First-principles data

[DFT (r2SCAN)] Y2AgIn3 [P3m1] (remark: metallic, and in good metals electrons carry most of the heat): bulk over shear modulus = 1.59, longitudinal sound speed = 4.20 km/s, transverse sound speed = 2.45 km/s, mean sound speed = 2.72 km/s, Debye temperature = 278 K, minimum lattice thermal conductivity = 0.60 W/(m K)
[DFT (r2SCAN)] SrCoSi2 [R-3m]: formation energy = -0.46 eV per atom